Calculations on the In knock-on in ordered In0.5Ga0.5As (CuAu-ordered zinc blende structure, bonded to 4 As, 144-atom cell at 0 K, kicked about 3° off [-1-1-1], 67° from pointing at a bonded neighbour, on a line that passes 2.1 Å from the As atom 4.3 Å ahead) with r²SCAN molecular dynamics yield a greatest kinetic energy of any other atom (after a recoil of 6.91 eV) of 2.4 eV, a greatest kinetic energy of any other atom (after a recoil of 8.29 eV) of 0.2 eV and a greatest kinetic energy of any other atom (after a recoil of 9.95 eV) of 0.4 eV.
With DFT-r2SCAN, we obtain for Ge on Si's site next to a vacancy of O in α-quartz SiO2 (space group P3221) (in its lowest form at each charge) (remark: not checked against measurements) a lowest principal value of the elastic dipole (positive if it expands the crystal) (charge 0) of -8.1 eV, a middle principal value of the elastic dipole (positive if it expands the crystal) (charge 0) of 0.8 eV and a highest principal value of the elastic dipole (positive if it expands the crystal) (charge 0) of 2.4 eV.
With DFT-HSE06, we obtain for C substituting for O, with H added, near the a-HfO2/a-InGa3Zn2O8 interface (0.1 Å into the amorphous HfO2 from interface 1) (remark: one site in one model; includes a wider rearrangement of the stack; the passivant doesn't stay bonded at the defect; not checked against measurements) a passivation reaction energy (negative if exothermic) exchanging atoms with H2 molecules (Fermi level at mid-gap of amorphous InGa3Zn2O8) of -1.26 eV.
Calculations on an ordered monolayer of the thiol C2H6S (R-SH → RS* + H*, R = ethyl, H* on a surface anion) on bare wurtzite ZnO(10-10) (3.98 molecules per nm², 2 per cell) with BEEF-vdW on rev-vdW-DF2 geometries (remark: this kind of calculation missed its lab check; such changes were mostly too negative) yield a change in work function on coating (the step in the vacuum level, with no band bending) of -0.55 eV.
Calculations on an ordered monolayer of the thiol C10H5F17S (R-SH → RS* + H*, R = 1H,1H,2H,2H-perfluorodecyl, H* on a surface anion) on clean (1-102) facet of α-phase Al2O3 (2.05 molecules per nm², 1 per cell) with optB88-vdW on rev-vdW-DF2 geometries (remark: this kind of calculation missed its lab check; such changes were mostly too negative) yield a change in work function on coating (the step in the vacuum level, with no band bending) of 0.02 eV.
With ωB97M-V/SMD//B3LYP-D4 with no outer waters, we obtain for [Fe(NO3)2(H2O)3] in aqueous solution (pentagonal bipyramidal, quintet, ligand bound by 4 O; ligand, in any protonation state: nitrate) a lowest Wiberg bond order from Fe to the ligand's O of 0.11, a highest Wiberg bond order from Fe to the ligand's O of 0.15, a lowest Wiberg bond order from Fe to water of 0.16 and a highest Wiberg bond order from Fe to water of 0.17.
Calculations on the Hf_{Al}–Y_{Al} pair in wurtzite aluminum nitride (space group P6_3mc) (charge 0, spin 1/2, about C1 symmetry, nucleus: Al with 4 N at 1.87 to 1.89 Å, 3.18 Å from the atom with the most spin) with DD-PBE0 on HSE06 geometries (remark: the isotropic part lacks core polarization) yield an isotropic ²⁷Al hyperfine coupling a of 22.9 MHz and an axial ²⁷Al hyperfine coupling b (A∥ = a + 2b) of 0.97 MHz.
Calculations on an O atom (bonded to 2 In and 2 Zn; 3.82 Å from the defect) at interstitial H (charge -1; as a hydroxyl; nearest metals Zn at 2.3 Å, In at 2.5 Å, In at 2.7 Å, In at 2.8 Å and In at 2.9 Å) in amorphous In-Zn oxide (In:Zn = 2:1) with DFT-r2SCAN (remark: not checked against measurements; a learned potential made the glass; it may ionize in a larger cell; metals trap two of the electrons, and in HSE06 such forms are almost never as stable as charge +1; without the cell's charged background, about 0.2 eV higher per unit of positive charge; with the core hole its sign may differ) yield an initial-state O 1s binding-energy shift (relative to its element's mean in the defect-free film) of 0.28 eV and an initial-state O 1s binding-energy shift (relative to the same atom without the defect) of 0.14 eV.
With HSE06 on r²SCAN geometries, we obtain for an In atom (neighbours O at 2.04, 2.05 and 2.31 Å; H at 2.13 Å; nearest metal Zn at 2.97 Å; 2.1 Å from the defect) with the most spin in its sphere at an O vacancy holding one H (charge 0; as H on metal; the missing O was bonded to 1 In, 1 Ga and 1 Zn; nearest metals Ga at 2.0 Å, In at 2.1 Å, Zn at 2.5 Å, Zn at 3.3 Å and Zn at 3.7 Å) in amorphous phase of In-Ga-Zn-O with 5:1:6 cation stoichiometry (remark: not checked against measurements; a learned potential made the glass; it may ionize in a larger cell; this method's Ga and In couplings were 30 to 70% too small in two measured radicals; the isotropic part lacks core polarization; this form is never the stable one in HSE06) an isotropic ¹¹⁵In hyperfine coupling of 5334 MHz, a principal ¹¹⁵In hyperfine value (smallest in size) of 5227 MHz, a principal ¹¹⁵In hyperfine value (middle in size) of 5233 MHz and a principal ¹¹⁵In hyperfine value (largest in size) of 5541 MHz.
With PBEsol + transition-state theory with r²SCAN vibrations, we obtain for MoSi2 (space group I4/mmm) (0.2 at.% excess Si) (remark: the same calculation in r2SCAN missed its lab check on diffusion in compounds; a lower path may exist; may not be converged with the cell's size) a Arrhenius activation energy at 300 °C of the net-transport (not tracer) diffusivity of Mo (in the basal plane) of 4.19 eV, a log10 of the net-transport (not tracer) diffusivity of Mo in cm²/s at 100 °C (in the basal plane) of -60.7, a log10 of the net-transport (not tracer) diffusivity of Mo in cm²/s at 300 °C (in the basal plane) of -40.8 and a log10 of the net-transport (not tracer) diffusivity of Mo in cm²/s at 400 °C (in the basal plane) of -35.4.
Calculations on a Si dangling bond (backed by two Si and one O) near the interface of SiO2 on Si(001) under 1.5% biaxial compression (0.7 Å into the Si from interface 2, total charge 0, reaction: Si• + H2 → Si-H + H) with DFT-r2SCAN (remark: one path at one site in one model; the released atom ends up bonded, not free; the same calculation in HSE06 missed its lab check) yield a forward barrier of 0.38 eV, a reverse barrier of 0.41 eV and a reaction energy (final less initial state) of -0.02 eV.
Calculations on the first intermediate in the aqueous cleavage of the Si-C bond of SiF3-CH2SiH3 (a cluster model of SiC or SiCO) by water (helped by ethylenediamine) (3 further explicit waters, etchant at 1 mol/L, associative path; at this point: adduct) with B3LYP-D4/C-PCM yield a Si-C distance (bond to the leaving group) of 1.870 Å, a Si-O distance (new bond) of 1.666 Å and an angle between the new bond and the bond to the leaving group of 122 degrees.
With ωB97M-V//ωB97X-D3(BJ), we obtain for the gas-phase oxidative addition Rh(C2H4)(acac) + GeH4 → RhH(C2H4)(GeH3)(acac) (acac: acetylacetonate) (remark: this method missed its lab check on transition metals' reaction enthalpies; the bond is only partly broken in the product) a reaction enthalpy at 298 K of -135.6 kJ/mol, a Gibbs energy of reaction at 100 °C and 1 bar of -79.9 kJ/mol, a Gibbs energy of reaction at 200 °C and 1 bar of -64.6 kJ/mol, a Gibbs energy of reaction at 300 °C and 1 bar of -49.5 kJ/mol and a Gibbs energy of reaction at 400 °C and 1 bar of -34.5 kJ/mol.
With DFT-r2SCAN, we obtain for a Zn atom (bonded to 4 O; 2.63 Å from the defect) at interstitial H (charge -1; as a hydroxyl; nearest metals Zn at 2.4 Å, In at 2.5 Å, Zn at 2.6 Å, Zn at 3.0 Å and In at 3.0 Å) in amorphous In-Ga-Zn oxide (In:Ga:Zn = 2:1:2) (remark: not checked against measurements; a learned potential made the glass; it may ionize in a larger cell; metals trap two of the electrons, and in HSE06 such forms are almost never as stable as charge +1; includes a lasting rearrangement of the glass; without the cell's charged background, about 0.2 eV higher per unit of positive charge; with the core hole its sign may differ) an initial-state Zn 1s binding-energy shift (relative to its element's mean in the defect-free film) of 0.47 eV and an initial-state Zn 1s binding-energy shift (relative to the same atom without the defect) of 0.29 eV.
With HSE06 on r²SCAN+rVV10 geometries, we obtain for beryllium and tin co-doped GaN, hexagonal BN-like polymorph with planarity enforced, 8.33% and 8.33% of cation sites respectively (stress-free, one quasi-random Ga40Be4Sn4N48 cell) (remark: this method missed its lab check) a calculated band gap (counting any defect levels) of 2.3 eV.
With rev-vdW-DF2, we obtain for the reaction HCHO* → CH2* + O* on Mo(110) precovered with 12.5 CO per nm² (1.12 nm² cell) (remark: this method missed its lab check on clean surfaces' barriers; any barrier to entering the layer is left out) an energy of the transition state relative to the gas-phase reactant of -0.08 eV.
With PBEsol on HSE06 geometries, we obtain for W on Hf's site in HfO2 (space group Pca21) (charge 0, spin 1, about C1 symmetry, nucleus: Hf with 7 O at 2.03 to 2.27 Å, 3.39 Å from the atom with the most spin) (remark: hardly checked against measurements for such a metal; the electron may be partly the host's own; the isotropic part lacks core polarization) an isotropic ¹⁷⁷Hf hyperfine coupling a of 7.28 MHz and an axial ¹⁷⁷Hf hyperfine coupling b (A∥ = a + 2b) of 0.29 MHz.
With r²SCAN on r²SCAN+rVV10 geometries, we obtain for the reaction Te-O + H2O → Te-OH + H-O of one molecule with one Te-O bond in TeO2 in the amorphous state (at one 1.88 Å bond picked for a low product, with the attacked Te bonded to 3 O, and the leaving O to 2 Te at an angle of 129° to the bond) (remark: the same calculation in r2SCAN+rVV10 missed its lab check on reaction energies; a learned potential made the glass; the molecule splits at another bond first; the attacked bond doesn't fully break) a reaction energy (from the free gas and the empty glass, negative if favourable) of -0.44 eV.
Calculations on an In atom (bonded to 6 O; 2.97 Å from the defect) at interstitial H (charge -1; as a hydroxyl; nearest metals Zn at 2.4 Å, In at 2.6 Å, In at 2.9 Å, In at 3.0 Å and In at 3.0 Å) in a-InZnO (In:Zn = 5:1) with DFT-r2SCAN (remark: such values missed their lab check, which had only other elements; a learned potential made the glass; the structure isn't a minimum in HSE06; it may ionize in a larger cell; metals trap two of the electrons, and in HSE06 such forms are almost never as stable as charge +1; includes a lasting rearrangement of the glass) yield a quadrupole coupling C_Q of ¹¹⁵In of 201 MHz and a field-gradient asymmetry η of 0.76.
With ωB97M-V/C-PCM//B3LYP-D4, we obtain for aqueous acid attack by H3O⁺ on cluster-modeled AlAs (Al(OH)2(H2O)-AsH2) with hydrolytic Al-As bond rupture (3 further explicit waters, etchant at 1 mol/L, hydrolysis) (remark: this method missed its lab check; includes the metal's uptake of water; the metal may hold too few waters) a Gibbs energy of the reactant complex relative to the separated reactants (25 °C) of -15.9 kJ/mol, a Gibbs energy of the transition state relative to the separated reactants (Al-As breaks and H transfer, 25 °C) of 35.1 kJ/mol and a Gibbs energy of the product complex relative to the separated reactants (25 °C) of -76.0 kJ/mol.
With harmonic transition-state theory on optB88-vdW//rev-vdW-DF2, we obtain for the reaction Ir(cod)(Cp)* → Ir(cyclo[CCHCHCHCH])(cod)* + H* on Ir(111) precovered with 1.2 (Cp) per nm² (1.61 nm² cell, cod: 1,5-cyclooctadiene) (remark: the same calculation in rev-vdW-DF2 missed its lab check on clean surfaces' barriers; any barrier to entering the layer is left out; may be too fast, as any rise to the separated fragments isn't counted) a log10 of the reaction probability per collision from the gas (300 °C, if the layer doesn't block it) of 0.0.
Calculations on randomly placed Cu atoms on Si sites in NiSi2 (space group Fm-3m) (12.1 per 100 lattice sites, or 18% of the Si sites) with r²SCAN on PBEsol geometries yield a rough share of the projected density of states at the Fermi level (on Ni) of 58 %, a rough share of the projected density of states at the Fermi level (on Si) of 25 % and a rough share of the projected density of states at the Fermi level (on Cu) of 17 %.
Calculations on a single Re adatom on bare RuAl(110) with r²SCAN+rVV10 (remark: this method missed its lab check on barriers; the slab's magnetism may be an artefact) yield a hopping diffusion barrier in the easiest direction of 1.510 eV.
Calculations on a surface W atom (bonded to H and 10 W; level with the adsorbate-free surface's top heavy atom; one of 2 alike) beside the adsorbed product of the step NH3 → NH2* + H* (NH3 dissociates at a bond to H) on bare W(110) slab (coverage 0.88 per nm²) with RPBE ΔSCF on r²SCAN+rVV10 geometries (remark: its lab check passed, but had no case like this; the product may have lower forms) yield a core-level W 4f7/2 binding energy (from the Fermi level, calibrated to one measured line) of 31.18 eV and a core-level W 4f7/2 binding-energy shift (relative to the substrate's own line) of -0.21 eV.
With RPBE, we obtain for H diffusion along the Σ11 (113)[1-10] symmetric tilt grain boundary in fcc Au (remark: the same calculation in r2SCAN missed its lab check) a migration barrier of the interstitial H (along [1-10]) of 0.19 eV and a migration barrier of the interstitial H (along [33-2]) of 0.22 eV.
Calculations on the first-order saddle point on the gas-phase protolysis pathway from Rh(OH)2F4 + H2O to Rh(OH)3F3 + HF (quartet path) with ωB97X-D3(BJ) yield a magnitude of the imaginary frequency of 183 cm-1, a O-O distance (additional bond between the two reactants) of 2.11 Å, a O-O Mayer bond order (additional bond between the two reactants) of 0.27, a total Hirshfeld charge on the first reactant's atoms of -0.17 e and a net spin population on the first reactant's atoms of 2.24.
Calculations on the band of the scissor of NH2 bonded to Hf and Si (mixed with the scissor of NH2 bonded to Hf; 3 modes per cell) at the reacting site before the step N-HfCl(NH2)2* + NH3 → N-Hf(NH2)3* + HCl (earlier: HfCl4 binds at N-H and loses Cl as HCl, then NH3 replaces the grafted group's Cl with NH2, releasing HCl (twice)) on β-Si3N4(0001) (NH2: 6.0 nm⁻², NH: 6.0 nm⁻²) (1.5 nm² cell) with DFT-PBEsol (remark: such values missed their lab check in r2SCAN+rVV10) yield a harmonic wavenumber (intensity-weighted mean) of 1499 cm-1.
Calculations on an O atom (bonded to 3 Ga; 3.11 Å from the defect) at interstitial H (charge +1; as a hydroxyl; nearest metals Ga at 2.4 Å, Ga at 2.5 Å, Ga at 2.9 Å, Ga at 3.0 Å and Ga at 3.0 Å) in a-GaZnO (Ga:Zn = 5:1) with HSE06 on r²SCAN geometries (remark: such values missed their lab check; a learned potential made the glass) yield a quadrupole coupling C_Q of ¹⁷O of 4.94 MHz.
Calculations on Pd impurity in ZrC (zirconium monocarbide) (space group Fm-3m) (rich limits set by the pure elements or spontaneous vacancies, ignoring other compounds) with PBEsol on r²SCAN geometries (remark: the same calculation in r2SCAN missed its lab check; this route is in doubt) yield an equilibrium activation energy of diffusion by Zr vacancies, from its most stable site (Zr-rich) of 11.28 eV and an equilibrium activation energy of diffusion by Zr vacancies, from its most stable site (C-rich) of 8.38 eV.
With ωB97X-D3(BJ), we obtain for the post-reaction complex of the ligand exchange WOF4 + Al(C2H5)3 → WO(C2H5)F3 + Al(C2H5)2F in the gas phase (singlet) an entropy at 298 K and 1 bar relative to the separated reactants of -187.5 J/(mol K), a F-Al distance (additional bond between the two reactants) of 1.87 Å, a F-Al Mayer bond order (additional bond between the two reactants) of 0.51 and a total Hirshfeld charge on the first reactant's atoms of -0.10 e.
Calculations on the reaction As-Se + HCl → As-Cl + H-Se of one molecule with one As-Se bond in As2Se3 in the amorphous state (at one 2.41 Å bond picked as typical, with the attacked As bonded to 3 Se, and the leaving Se to 2 As at an angle of 93° to the bond, at the transition state) with r²SCAN+rVV10 (remark: a learned potential made the glass; the highest of 2 saddles) yield an imaginary wavenumber with the rest of the glass held still of 240 cm-1, a distance from the attacked As to the leaving Se of 2.48 Å, a distance from the attacked As to the molecule's Cl of 2.91 Å, a distance from the molecule's Cl to the transferred H of 1.64 Å and a distance from the leaving Se to the transferred H of 1.68 Å.
With DFT-r2SCAN, we obtain for Ni at the Σ3 (111)[1-10] symmetric tilt grain boundary (coherent twin) in fcc Al (substituting for Al, 7.24 solute atoms per nm²) (remark: the solute's site lies off the boundary plane) a shortest Ni-Al distance of 2.54 Å, a shortest Ni-Ni distance of 2.82 Å and an expansion normal to the boundary, relative to the clean one of -0.35 Å.